Computed values

- bare (0001) surface of α-Al2O3, surface O atom (bonded to H and 3 Al; donating an H bond to O; 0.1 Å below the adsorbate-free surface's top heavy atom) beside reacted hexafluoroacetylacetone (enol) (split into C5HF6O2 (on Al) and H (on O)), at a coverage of 0.73/nm²: HSE06 ΔSCF on r2SCAN+rVV10 geometries (remark: its lab check passed, but had no case like this; other products may be lower) core-level O 1s binding energy (from the vacuum level of the adsorbate-free surface, calibrated to one measured line) 538.09 eV, core-level O 1s binding-energy shift (relative to the substrate's own line) 2.85 eV
- Heusler Cu2HfAl [Fm-3m, #225], orientation-averaged, single crystal, diffuse surface scattering (p = 0): r2SCAN + a Boltzmann size-effect model (remark: not checked against measurements; its bulk resistivity comes from a calculation that missed its lab check) thin-film resistivity at 295 K (5 nm thick) 24.5 μΩ cm, thin-film resistivity at 295 K (10 nm thick) 18.6 μΩ cm, thin-film resistivity at 295 K (20 nm thick) 15.6 μΩ cm, thin-film resistivity at 295 K (50 nm thick) 13.9 μΩ cm